Simulation summary

Within rev-vdW-DF2, AlI3* → AlI2* + I* on the Al-terminated Al3Ta(110) surface with 3.6 N(CH3)2/nm² preadsorbed (A = 1.4 nm²) (remark: this method missed its lab check on clean surfaces' barriers; the layer rearranges into a higher form than its reference, and a lower one may exist; no saddle, and the path may rise further) is found to have a barrier along the proposed path, relative to the gas-phase reactant of -0.57 eV.
A random distribution of Sb on the Ru sublattice of Ru [P6_3/mmc, hexagonal] (concentration of 3.1 per 100 host sites) was studied in PBEsol, where its N(EF) equals 0.80 states/(eV atom).